First-principles data

Within HSE06, the (001) WPd₁₂ surface (Im-3, no. 204) (7.3-Å-thick slab) is found to have a calculated band gap of 0.0 eV.
The (10-10) surface of Li4SrBi2 (R-3m) (4.1 Å film) was studied in PBEsol, where its surface energy equals 0.7 J/m².